DFT results

DFT (LDA) gives CaGaSn (space group #194) a density of states N(E) averaged over approximately EF ± 0.4 eV of 0.186 states/eV per atom.
DFT (LDA) gives Co3NiSe4S4 (space group #12) a density of states N(E) averaged over approximately EF ± 0.4 eV of 0.631 states/eV per atom.
DFT-r2SCAN gives MnW3Co8 (space group P-4m2) a density of states N(E) averaged over approximately EF ± 0.4 eV of 0.957 states/eV per atom, a spin polarization P close to the Fermi level of -39.81 % and a max. atomic spin moment ms of 3.638 μ_B.
BEEF-vdW predicts that Fe6NiPtN2 (space group #123) (P4/mmm ordering, 33% unlike pairs) has a density of states N(E) averaged over approximately EF ± 0.4 eV of 0.929 states/eV per atom, a spin polarization P close to the Fermi level of -61.66 % and a max. atomic spin moment ms of 2.585 μ_B.